Simulation summary

| crystal | space group | case | functional | remark | result |
|---|---|---|---|---|---|
| ZrB₂C | R3̄m, No. 166 | at the lattice parameters of UB₂C | r2SCAN | - | density of states within about 0.4 eV of the Fermi energy 0.304 states/eV per atom |
| NaK5P2 | P3m1 | - | r2SCAN | - | E_f -0.34 eV/atom |
| Al₂In₄SbPAs₄ | Cm, No. 8 | - | HSE06 | - | cell volume per atom 27.0 Å3/atom |
| Cs6OSe2 | P-3m1 | at 0.5 GPa | r2SCAN | - | E_onset (α = 10 μm⁻¹) 2.995 eV; reflectance (589 nm) 14.62 %; refractive index at 589 nm 2.238; imaginary refractive index (589 nm) 0.000; refractive index at 193 nm 1.444; imaginary refractive index (193 nm) 0.794 |
| Ba₂UCrO₆ | P4/mmm, No. 123 | P4/mmm configuration, 33% heteroatomic pairs | PBEsol+U | - | largest local spin magnetic moment μ_spin 2.581 μB |
| HfZr6N7 | R-3m | at 6 GPa | r2SCAN | - | cell volume per atom 11.7 Å3/atom |
| Cd2LuSbO6 | C2/m | - | r2SCAN | doubtful | hole effective mass (harmonic mean over directions) 2.147 m_e |
| NaGaAs | C2/m, No. 12 | - | PBEsol | doubtful: the gap is so narrow that the bands may be crossed or inverted | calculated min. direct gap 0.358 eV |
| BaAu₂HfSe₄ | I222, No. 23 | - | PET-OMAD-S (machine-learned potential) | - | bulk modulus K 33 GPa |
| NbNiSi₃ | Cmmm, No. 65 | -0.8% uniaxial deformation along [001] | HISS | - | calculated bandgap 0.00 eV |
| Ta2Pd4Hg3 | C2/m | - | LDA | - | calculated bandgap 0.00 eV |
| Rb₂CaF₂I₂ | I4/mmm, No. 139 | - | PBEsol | - | calculated min. direct gap 4.007 eV |
| Sr2Pt6Sn | C2/m | - | HSE06 | - | E_f -0.74 eV/atom |
| Y2GaAlN4 | C2/m | +1% uniaxial strain along [010] | PBEsol | - | calculated bandgap 1.02 eV |
| SrPtTl₆ | P4/mmm, No. 123 | - | PBEsol | - | density of states within about 0.2 eV of the Fermi energy 0.371 states/eV per atom |
| NbRu₃O₈ | C2/m, No. 12 | P = 20 GPa | PBEsol | - | density of states within about 0.4 eV of the Fermi energy 0.658 states/eV per atom |